First-principles data

Formula, Space group, Method, Bulk modulus [GPa]
RaNi₄O₈, R3̄m, r²SCAN+U, 95
Li2MnTiO4, Imma, r²SCAN+U, 117
WRu₂Ir, Ama2, r2SCAN, 353
Sr₅Pt₄Sb₄Cl₂, R3̄m, r²SCAN+rVV10, 55
ScHfN, Cmmm, r2SCAN, 163
TiAl₂Ge, I4̄m2, r2SCAN, 115
GdAs₂₃Te₁₂Se₂₄, Cm, r²SCAN+D3, 27
CaNiZn₂, Cmcm, r2SCAN, 54